Calculated properties

PdPtAgIn (space group I4/mmm) was studied in AM05, where its volume per atom equals 16.5 Å³/atom. Within GGA-PBEsol, MgTiN2 (space group I41/amd) (at the lattice parameters of MgTaN2) is found to have a lowest zone-center optical phonon frequency (negative if imaginary) of -206.6 1/cm. CdAg (space group I41/amd) was studied in r²SCAN, where its c-axis resistivity–mean free path product equals 10.04 10⁻¹⁶ Ω m². BaMgO2 (space group P4/mmm) was studied in LDA, where its volume per atom equals 16.2 Å³/atom.